Computed values

With LDA, we obtain for a sheet of SnPtTe4 a vacuum work function of 4.9 eV.
Calculations on Cr2 La1 O6 Sc1 [R3, #146] (at a pressure of 5 GPa) with HSE06 yield a theoretical bandgap energy of 4.5 eV.